Computed values

Calculations on SbGa<sub>3</sub>N<sub>3</sub>As (space group P3m1) with DFT (LDA) yield a density of states N(E) averaged over approximately E<sub>F</sub> ± 0.2 eV of 0.243 states/eV per atom. With DFT-PBEsol, we obtain for GaIn<sub>4</sub>N<sub>4</sub>Sb (space group R3m) (remark: doubtful) a density of states N(E) averaged over approximately E<sub>F</sub> ± 0.2 eV of 0.139 states/eV per atom. Calculations on TaSc<sub>2</sub>Mg (space group Cmmm) with optB88-vdW yield a density of states N(E) averaged over approximately E<sub>F</sub> ± 0.2 eV of 1.151 states/eV per atom and an average v<sub>F</sub> of 2.408 10⁵ m/s. With DFT-PBEsol, we obtain for CoRh<sub>3</sub>Ca<sub>2</sub> (space group R-3m) a density of states N(E) averaged over approximately E<sub>F</sub> ± 0.2 eV of 1.048 states/eV per atom, a spin polarisation in the vicinity of the Fermi level of -35.77 %, a Hill shear modulus of 50.48 GPa, a VRH-averaged elastic modulus E of 134.1 GPa, a C<sub>11</sub> of 212.6 GPa and a C<sub>12</sub> of 91.97 GPa. With WC, we obtain for MnCrB2 (space group Amm2) (on the lattice of WCrB2) a density of states N(E) averaged over approximately E<sub>F</sub> ± 0.2 eV of 0.692 states/eV per atom, an average v<sub>F</sub> of 2.359 10⁵ m/s, a spin polarisation in the vicinity of the Fermi level of 24.34 % and a largest single-site spin moment (m<sub>max</sub>) of 2.278 μB. With DFT-r2SCAN, we obtain for NiIr<sub>2</sub>La<sub>2</sub> (space group Immm) ((001) plane strained biaxially by +1.5%) a density of states N(E) averaged over approximately E<sub>F</sub> ± 0.2 eV of 0.464 states/eV per atom, a strain energy of 6.177 meV/atom and a ⟨σ<sub>∥</sub>⟩ (tension positive) of 3.078 GPa. With DFT-r2SCAN, we obtain for ordered Ga<sub>1.5</sub>Al<sub>0.5</sub>AsBi (space group Cmm2) a density of states N(E) averaged over approximately E<sub>F</sub> ± 0.2 eV of 0.017 states/eV per atom. Calculations on InZn<sub>3</sub>Mg<sub>4</sub> (space group P4/mmm) with DFT-HSE06 yield a density of states N(E) averaged over approximately E<sub>F</sub> ± 0.2 eV of 0.332 states/eV per atom. Calculations on 3R-NbS<sub>2</sub> (+1% equibiaxial strain in (0001), other strain components zero) with DFT-r2SCAN yield a density of states N(E) averaged over approximately E<sub>F</sub> ± 0.2 eV of 0.966 states/eV per atom and an average v<sub>F</sub> of 2.074 10⁵ m/s. Calculations on Nb<sub>4</sub>CN<sub>3</sub> (space group P-3m1) with r2SCAN-L yield a density of states N(E) averaged over approximately E<sub>F</sub> ± 0.2 eV of 0.309 states/eV per atom. With LDA+SOC, we obtain for L12 Ni<sub>3</sub>Ge (space group Pm-3m) (remark: doubtful: the average over energy may be far from the value at the Fermi level itself, and can even change the other way) a density of states N(E) averaged over approximately E<sub>F</sub> ± 0.2 eV of 0.596 states/eV per atom. Calculations on Sc6Sn2C (space group Fm-3m) with mBEEF yield a density of states N(E) averaged over approximately E<sub>F</sub> ± 0.2 eV of 1.061 states/eV per atom. With rVV10, we obtain for Cu<sub>4</sub>PtIr<sub>3</sub> (space group P4/mmm) a density of states N(E) averaged over approximately E<sub>F</sub> ± 0.2 eV of 1.384 states/eV per atom. With DFT-PBEsol, we obtain for CdAu<sub>3</sub>Y<sub>4</sub> (space group P4/mmm) (in the Y<sub>4</sub>Au<sub>3</sub>Zn lattice) a density of states N(E) averaged over approximately E<sub>F</sub> ± 0.2 eV of 0.696 states/eV per atom. Calculations on NiAu4Cu2 (space group I4/mmm) with DFT-HSE06 yield a density of states N(E) averaged over approximately E<sub>F</sub> ± 0.2 eV of 0.256 states/eV per atom. With PBEsol+D3(BJ), we obtain for Al<sub>3</sub>Li (space group Cmmm) (in the ZnAl<sub>3</sub> lattice) a density of states N(E) averaged over approximately E<sub>F</sub> ± 0.2 eV of 0.379 states/eV per atom and an average v<sub>F</sub> of 10.77 10⁵ m/s. With DFT-PBEsol, we obtain for Pt7Pd (space group Fm-3m) (remark: doubtful) a density of states N(E) averaged over approximately E<sub>F</sub> ± 0.2 eV of 1.827 states/eV per atom. With r2SCAN+SOC, we obtain for BiIrTi<sub>6</sub> (space group Pm-3) ((001) plane strained biaxially by +1.5%) a density of states N(E) averaged over approximately E<sub>F</sub> ± 0.2 eV of 1.012 states/eV per atom. With DFT-HSE06, we obtain for CoWP2 (space group P63/mmc) a density of states N(E) averaged over approximately E<sub>F</sub> ± 0.2 eV of 0.339 states/eV per atom. With HISS, we obtain for W<sub>3</sub>Nb<sub>2</sub>Al (space group P4/mmm) a density of states N(E) averaged over approximately E<sub>F</sub> ± 0.2 eV of 0.512 states/eV per atom, a Hill shear modulus of 91.57 GPa, a VRH-averaged elastic modulus E of 244.4 GPa, a C<sub>11</sub> of 374.6 GPa, a C<sub>12</sub> of 195.2 GPa and a C<sub>13</sub> of 154.7 GPa. With DFT-PBEsol, we obtain for CoLuSi (space group P4/nmm) a density of states N(E) averaged over approximately E<sub>F</sub> ± 0.2 eV of 0.759 states/eV per atom. Calculations on InB<sub>2</sub>P<sub>2</sub>Sb (space group P3m1) with DFT (LDA) yield a density of states N(E) averaged over approximately E<sub>F</sub> ± 0.2 eV of 0.167 states/eV per atom. With DFT-r2SCAN, we obtain for L10 PtV (uniaxial strain ∥ [001]: -2%) a density of states N(E) averaged over approximately E<sub>F</sub> ± 0.2 eV of 0.647 states/eV per atom, an average v<sub>F</sub> of 4.681 10⁵ m/s, a strain energy of 7.124 meV/atom and a uniaxial stress (tension positive) of -7.859 GPa. With MS-PBEl, we obtain for SnTi<sub>3</sub> (space group Cmcm) a density of states N(E) averaged over approximately E<sub>F</sub> ± 0.2 eV of 0.921 states/eV per atom.